{"formula": "FeNiAs6", "sg": "Pn-3", "xc": "r²SCAN", "bulk modulus [GPa]": 119}
{"formula": "Ac4SbS3", "sg": "C2/m", "xc": "r²SCAN", "net magnetic moment μ [μ_B/atom]": 0.00}
{"formula": "B2 InTe", "xc": "r2SCAN+rVV10", "ρ_calc [g cm⁻³]": 7.17, "formation energy ΔEcp relative to the most competing phases [meV per atom]": 322, "cohesive energy Ec [eV atom⁻¹]": 2.69, "D(EF) [per eV per atom]": 0.58, "measured": "InTe (tetragonal, I4/mcm): density 6.29 g/cm³"}
{"formula": "K2FeGeO4", "sg": "Pca21", "xc": "r2SCAN+U", "heat of formation [eV atom⁻¹]": -1.87}
{"formula": "BeP2", "sg": "P21/c", "xc": "r²SCAN", "heat of formation [eV atom⁻¹]": -0.35}
{"formula": "CdGaSbS", "sg": "Pmn21", "case": "temperature: 900, bands: hse06, carriers: electrons, doping: 19", "xc": "AMSET without the carriers' screening of phonons (r2SCAN's bands fitted to HSE06's, with spin-orbit coupling)", "AMSET electron drift mobility at T = 900 K [cm² V⁻¹ s⁻¹]": 202, "AMSET electron mobility along the second-best axis at 900 K [cm² V⁻¹ s⁻¹]": 210, "relative contribution of polar optical phonons to electron scattering in the pure crystal at 900 K [%]": 94, "electron POP scattering rate at 900 K (undoped crystal) [per ps]": 59.5, "μe (n = 10¹⁹ cm⁻³, 900 K, AMSET) [cm² V⁻¹ s⁻¹]": 141, "electrical conductivity σ calculated with AMSET for 10¹⁹ cm⁻³ electron doping at 900 K [S/cm]": 225}
{"formula": "Bi2Sb2Te", "sg": "R-3m", "xc": "G0W0 from r2SCAN", "τe at 2 eV (G₀W₀) [fs]": 9.5, "λ_IMFP of electrons at an energy of 2 eV (G0W0) [nm]": 11.2, "λ_IMFP of electrons at an energy of 5 eV (G0W0) [nm]": 1.9, "quasihole lifetime at 2 eV from one-shot GW [fs]": 6.9, "inelastic mean free path (IMFP) of 2 eV holes from G₀W₀ [nm]": 7.2}
{"formula": "MgHg3S4", "sg": "I-42m", "xc": "r2SCAN+rVV10", "calculated Eg [eV]": 0.76}
{"formula": "Zr4In2N", "sg": "I41/amd", "xc": "r²SCAN", "heat of formation [eV atom⁻¹]": -0.83}
{"formula": "Cu37Ga9Si6", "sg": "R3m", "xc": "r²SCAN", "net magnetic moment μ [μ_B/atom]": 0.00}
{"formula": "TaWSi4", "sg": "P4/mmm", "xc": "r2SCANh", "net magnetic moment μ [μ_B/atom]": 0.00}
{"formula": "Os2IrB6", "sg": "Cmcm", "xc": "r²SCAN", "ρ_calc [g cm⁻³]": 12.85, "formation energy ΔEcp relative to the most competing phases [meV per atom]": 76, "cohesive energy Ec [eV atom⁻¹]": 6.86, "D(EF) [per eV per atom]": 0.41}
{"formula": "Te7Se2", "sg": "P2/c", "case": "temperature: 300, bands: hse06, carriers: holes, doping: 19", "xc": "perturbation theory (r2SCAN)", "ε∞ used in AMSET": 12.1}
{"formula": "SrCa7Sb8S16F8", "sg": "P1", "xc": "r2SCAN+rVV10", "net magnetic moment μ [μ_B/atom]": 0.00}
{"formula": "Cu13Mg6Co3RhSb3O26", "sg": "C2", "xc": "r2SCAN+U", "heat of formation [eV atom⁻¹]": -1.51}
{"formula": "Zn4In15GaO4N16", "sg": "P1", "xc": "r2SCAN+rVV10", "bulk modulus [GPa]": 139}